Within PET-OMAD-S (machine-learned potential), Cs3RbGe2Cl6Br2 in Amm2 (remark: doubtful: the cell and its end members may not have kept one structure) is found to have an energy of mixing from Cs2GeCl3Br and Rb2GeCl3Br in the I4mm structure of 0.090 meV/atom.

Within DFT (r2SCAN), Br2Cl6CsGe2Rb3 in Amm2 is found to have an energy of mixing from Cs2GeCl3Br and Rb2GeCl3Br in the I4mm structure of -0.490 meV/atom.

BrCl3CsGeRb in Amm2 was studied in DFT (r2SCAN) (remark: doubtful: the cell and its end members may not have kept one structure), where its energy of mixing from Cs2GeCl3Br and Rb2GeCl3Br in the I4mm structure equals 2.024 meV/atom.